Compound, Symmetry, Case, Functional, Result
forsterite (dimagnesium silicate), Pnma, -, r²SCAN, maximum distance from Mg to its first-shell neighbors 2.202 Å
Mg3N2O8, P21/c, uniaxial strain ε = +2% along [001], PBE, maximum distance from Mg to its first-shell neighbors 2.171 Å; mean ε_trans -0.415 %
thortveitite-type magnesium diarsenate, -, under biaxial strain of -1% in the (001) plane, PBE, maximum distance from Mg to its first-shell neighbors 2.203 Å; strain perpendicular to the (001) plane 0.889 %
ordered Mg0.5Zn0.5F2, Cmmm, uniaxial strain ε = -1.6% along [010], LDA, maximum distance from Mg to its first-shell neighbors 1.982 Å; mean ε_trans 0.338 %